Computed values

We ran r2SCAN on HSE06 geometries on a vacancy of O in bixbyite In2O3 (Ia-3) (charge +1, spin 1/2, about C1 symmetry, nucleus: In with 5 O at 2.08 to 2.19 Å, with the most spin) (remark: probably depends on the cell's size; the isotropic part lacks core polarization) and found that its isotropic ¹¹⁵In hyperfine coupling a is 766 MHz and its axial ¹¹⁵In hyperfine coupling b (A∥ = a + 2b) is 14.8 MHz.